Crystal; Space group; Case; Theory; Remark; Result
α-Al2O3; R-3c; Zn on Al's site next to a vacancy of O, charge +2, spin 1/2, about C1 symmetry, nucleus: O with 3 Al at 1.84 to 2.03 Å and 1 Zn at 2.01 Å, 2.55 Å from the atom with the most spin; HSE06; the sign means little, as η is near 1; "¹⁷O C_Q -4.60 MHz; η 0.97"
aqueous cleavage of the Si-O bond of SiF-O at a corner of the cage Si4O6, whose other corners bear H (a cluster model of SiO2) by water (helped by H3PO4); -; 3 additional explicit water molecules, 1 M etchant, associative mechanism; r2SCAN-D4/SMD//B3LYP-D4; this method missed its lab check; ΔG of the product complex vs. separated reactants (25 °C) -74.2 kJ/mol